{"formula": "Y3RhPd2InSn2", "sg": "Cm", "case": "neutral Pd-on-Y antisite (site 1 of 2), 27-atom cell, from the pure elements", "xc": "r²SCAN", "formation enthalpy [eV]": 2.44}
{"formula": "intermetallic MgFeRh4Al2", "sg": "P4/mmm", "case": "neutral Fe vacancy defect (Vac_Fe), 32-atom cell, chemical potentials of the pure elements", "xc": "GGA-PBEsol", "formation enthalpy [eV]": 2.01}
{"formula": "intermetallic Mo3Cu4Al4", "sg": "Cm", "case": "neutral Al-on-Mo antisite defect (Al_Mo) (site 3 of 3), 33-atom cell, chemical potentials of the pure elements", "xc": "SG4", "remark": "doubtful: it includes the strain energy of another functional's geometry", "formation enthalpy [eV]": -0.36}
{"formula": "scandium hafnium nitride (Sc3Hf5N8)", "sg": "R-3m", "case": "neutral Sc-on-Hf antisite defect (Sc_Hf) (site 2 of 3), 32-atom cell, chemical potentials of the pure elements", "xc": "PET-OMAD-S (machine-learned potential)", "formation enthalpy [eV]": -0.51}
{"formula": "zirconium lead arsenide (Zr5Pb3As)", "sg": "P6_3/mcm", "case": "neutral Pb vacancy defect (Vac_Pb), 36-atom cell, chemical potentials of the pure elements", "xc": "SevenNet-0 (machine-learned potential)", "formation enthalpy [eV]": 2.27}
{"formula": "Mn2Co3Ga", "sg": "P-3m1", "case": "neutral Co-on-Ga antisite, 36-atom cell, from the pure elements", "xc": "r²SCAN", "formation enthalpy [eV]": 0.34}
{"formula": "intermetallic Ta8Pt", "sg": "I4/mmm", "case": "neutral Pt-on-Ta antisite defect (Pt_Ta) (8-fold site), 27-atom supercell, Ta-rich conditions", "xc": "GGA-PBEsol", "formation enthalpy [eV]": 1.17}
{"formula": "Ni4AuAgIn6", "sg": "P2/m", "case": "neutral Au-on-In antisite (next to 1 Ag, 1 Au, 3 In and 4 Ni), 36-atom cell, from the pure elements", "xc": "GGA-PBEsol", "formation enthalpy [eV]": 0.47}
{"formula": "La4GeAsS2", "sg": "P2/m", "case": "neutral Ge-on-As antisite defect (Ge_As), 32-atom cell, chemical potentials of the pure elements", "xc": "r²SCAN", "formation enthalpy [eV]": 1.86}
{"formula": "scandium zinc aluminum germanide (Sc3ZnAl3Ge2)", "sg": "P31m", "case": "neutral native Sc interstitial (Sc_i), 27-atom cell, chemical potentials of the pure elements", "xc": "r2SCAN+SOC", "remark": "doubtful: it includes the strain energy of another functional's geometry", "formation enthalpy [eV]": 3.63}
{"formula": "potassium strontium bromide (KSrBr3)", "sg": "R-3", "case": "neutral Br vacancy defect (Vac_Br), 30-atom cell, chemical potentials of the pure elements", "xc": "r2SCAN+rVV10", "remark": "doubtful: it includes the strain energy of another functional's geometry", "formation enthalpy [eV]": 4.65}
{"formula": "CsAgBr2Cl", "sg": "I4/mmm", "case": "neutral Br-on-Ag antisite defect (Br_Ag) (4-fold site), 30-atom cell, chemical potentials of the pure elements", "xc": "MS-PBEl", "remark": "doubtful: it includes the strain energy of another functional's geometry", "formation enthalpy [eV]": 1.71}
{"formula": "GaB2P3", "sg": "Cm", "case": "neutral P vacancy (site 1 of 6), 24-atom cell, from the pure elements", "xc": "GGA-PBEsol", "remark": "doubtful: the cell, or its vacuum, may be too small for this result", "formation enthalpy [eV]": 4.26}
{"formula": "BiSF", "sg": "P6_3mc", "case": "neutral native S interstitial (S_i), 24-atom cell, chemical potentials of the pure elements", "xc": "SevenNet-0 (machine-learned potential)", "remark": "doubtful: the cells may differ in a second way, such as a distortion that only some of them made, so their differences needn't come from the stated change", "formation enthalpy [eV]": 0.88}
{"formula": "Pd7Ag", "sg": "Fm-3m", "case": "neutral Ag-on-Pd antisite (next to 2 Ag and 10 Pd), 32-atom cell, Pd-rich", "xc": "r²SCAN", "formation enthalpy [eV]": 0.06}
{"formula": "Hf2TiRh2NiAl3", "sg": "Amm2", "case": "neutral Al-on-Rh antisite defect (Al_Rh), 27-atom cell, chemical potentials of the pure elements", "xc": "r²SCAN", "formation enthalpy [eV]": 1.37}